r2SCAN gives rubidium scandium manganese fluoride (RbScMnF6) (Imma, No. 74) a largest spin moment on one atom of 4.620 μB.